Simulation summary

With TASK, we obtain for SbNS2F6 in C2/m (at 3 GPa) a calculated direct gap Eg,dir of 2.949 eV. With r2SCAN meta-GGA, we obtain for rhombohedral ordered AlAs0.2Sb0.8 in R3m, rhombohedral (at 1.5 GPa) (remark: without LO-TO splitting) a highest Γ-point phonon frequency of 368 cm-1.